{"compound": "Ru", "space_group": "P63/mmc", "system": "Ti-H pair (Ti on Ru's site and interstitial H), 96-site supercell, 1.98 Å apart, sharing 4 host neighbours, H beside 5 Ru", "method": "DFT (r2SCAN)", "remark": "not checked against measurements", "binding energy (positive for attraction) [eV]": 0.171}
{"compound": "Mo", "space_group": "Im-3m", "system": "F-H pair (F off-centre on a vacant Mo site and interstitial H), 108-site supercell, 2.13 Å apart, sharing no host neighbours, F beside 5 Mo, H beside 3 Mo", "method": "DFT (r2SCAN)", "remark": "not checked against measurements; may include binding to the vacancy beside F; the interaction reaches far, so further shells and periodic images may matter", "binding energy (positive for attraction) [eV]": 0.925}
{"compound": "Cu", "space_group": "Fm-3m", "system": "Rh-N pair (Rh on Cu's site and interstitial N), 108-site supercell, 4.07 Å apart, sharing 1 host neighbour, N beside 6 Cu", "method": "DFT (r2SCAN)", "remark": "not checked against measurements", "binding energy (positive for attraction) [eV]": 0.004}